When a random atom in non-crystalline In–Ga–Zn oxide with [In]:[Ga]:[Zn] = 2:3:1 (no defects) is calculated with LAK ΔSCF on r2SCAN geometries (remark: not checked against measurements; a learned potential made the glass), the mean shift in O 1s core-electron binding energy (ΔCEBE) across the 3 sites whose first coordination shell is 1 In, 1 Ga and 1 Zn, measured from the O average in the defect-free film is 0.09 eV, the Zn 2p BE shift vs. the defect-free film's Zn mean (average of 16 sites) is 0.11 eV, the Zn 2p BE shift vs. the defect-free film's Zn mean (lowest of 16 sites) is -0.24 eV, the Zn 2p binding energy minus its mean over Zn atoms in the defect-free film, highest of 16 sites is 0.42 eV, the intersite spread in the chemical shift of the Zn 2p photoelectron binding energy (1σ, 16 sites) is 0.17 eV and the average Zn 2p chemical shift for zinc bonded to 4 O (12 sites, relative to the mean zinc binding energy in the defect-free film) is 0.10 eV.
When S on N's site next to a vacancy of B in BN (F-43m) (charge -1, spin 1/2, about C3v symmetry, nucleus: B with 4 N at 1.55 to 1.57 Å, 6.09 Å from the atom with the most spin, mean of 3 alike) is calculated with PBEsol on HSE06 geometries, the a_iso(¹¹B) is 1.31 MHz, the dipolar hyperfine coupling T of ¹¹B (A∥ = a_iso + 2T) is 0.37 MHz, the ¹¹B quadrupolar coupling constant CQ is -0.20 MHz and the net unpaired spin inside the atomic Voronoi polyhedron is 0.002 electrons.